Computed values

PaPt5 in F-43m, cubic by r2SCAN => V/N 17.4 Å³/atom
NiPo2 in P-3m1, trigonal by r2SCAN+rVV10 => V/N 25.2 Å³/atom